Calculated properties

We ran DFT (r2SCAN) on HfMn2 in P63/mmc and found that its rms displacement along one axis at 0 K (Hf) is 0.030 Å and its rms displacement along one axis at 0 K (Mn) is 0.040 Å.
When IrPSe in Pca2₁, #29 (at 600 K) is calculated with DFT (r2SCAN), the lattice thermal conductivity within one 100 nm grain (a) is 9.5 W/(m K), the lattice thermal conductivity within one 100 nm grain (b) is 7.6 W/(m K) and the lattice thermal conductivity within one 100 nm grain (c) is 9.9 W/(m K).
When CoMnCrO₄ in P4₁22, #91 (at 600 K) is calculated with r2SCAN+U, the lattice thermal conductivity (a) is 7.9 W/(m K), the lattice thermal conductivity (b) is 7.9 W/(m K) and the lattice thermal conductivity (c) is 7.0 W/(m K).
We ran r2SCAN+U on Y3VO6 in Cmc21 and found that its rms displacement along one axis at 0 K (Y) is 0.035 Å, its rms displacement along one axis at 0 K (V) is 0.039 Å and its rms displacement along one axis at 0 K (O) is 0.056 Å.